DFT results

Within SevenNet-0 (machine-learned potential), Mn2ZrTiO6 (R3) (-1.5% biaxial strain in the (0001) plane) is found to have a total energy per atom referenced to zero strain of 4.664 meV per atom and a mean in-plane stress (negative in compression) of -4.169 GPa.
Within PBE, Ru2SnSeS2 (Pc) is found to have a length of lattice vector a of 6.223 Å, a unit-cell edge length b of 6.094 Å, a c lattice constant of 6.205 Å, a density of 7.072 g/cm^3, an average nearest-neighbor distance of 2.385 Å and a β (conventional cell) of 112.2 °.